First-principles data

PBEsol ΔSCF on r2SCAN+rVV10 geometries gives a Zr atom (in Cl2HOZr; bonded to O and 2 Cl, and to 2 O of the surface) of the adsorbed product of the step O-ZrCl3* + H2O → O-ZrCl2(OH)* + HCl (earlier: ZrCl4 binds at O-H and loses Cl as HCl) on a-InGaZnO₄ (6.9 OH/nm²) (adsorbed at a surface density of 0.86 × 10¹⁴ per cm²) (remark: its lab check passed, but had no case like this; one small patch, and a learned potential made the glass; the surface is metastable, as it has a lower form; its calibration, in a metal, may not carry over; the product may have lower forms; less sure for a transition metal in a compound) a core-level Zr 3d5/2 binding energy (from the vacuum level of the adsorbate-free surface, calibrated to one measured line) of 185.91 eV.